Simulation summary

DFT-PBE gives tetragonal AuNa$_2$(100) surface [#140] (11.1 Å film) a specific surface energy of 0.37 J/m².

r2SCAN+D3(BJ) gives a neutral copper interstitial defect (Cu$_\text{i}$) in tetragonal In$_7$As$_6$Sb [#119] (28-atom cell, from the pure elements) (remark: doubtful: it includes the strain energy of another functional's geometry) an energy of formation of 1.69 eV.

DFT-PBE predicts that the (101) surface of NiRu [P4/mmm] (4.2 Å film) has a specific surface energy of 1.92 J/m².

As measured, bulk CuBr (zincblende, F-43m) has a band gap of 2.98 eV. DFT-PBE gives zinc blende copper(I) bromide(110) surface (6.1 Å film) a computed smallest valence-to-conduction band gap at the same k-point of 1.438 eV.

Experimentally, bulk CsI (Pm-3m) has a band gap of 6.2 eV. DFT-HSE06 gives the (110) surface of CsCl-type CsI [Pm-3m] (12.7 Å film) a computed smallest valence-to-conduction band gap at the same k-point of 4.418 eV.

DFT-PBE predicts that orthorhombic Ni$_2$PdPt(110) surface [#47] (8.7 Å film) has a density of electronic states g(E) within roughly 0.2 eV on either side of the Fermi level of 1.625 states/eV per atom, a spin polarisation near the Fermi level of -67.32 % and a maximum local spin moment of 0.875 Bohr magnetons.

PBE+D3(BJ) predicts that a nanosheet of monoclinic TiHf$_2$S$_6$ [#12] (2 layers) has an IP of 6.10 eV.

Experiment gives MoO2 (P42/mnm) a formation enthalpy of -130 kcal/mol (tetragonal, TiO2 type, 298 K). WC predicts that rutile molybdenum dioxide has an enthalpy of formation of -2.05 eV per atom.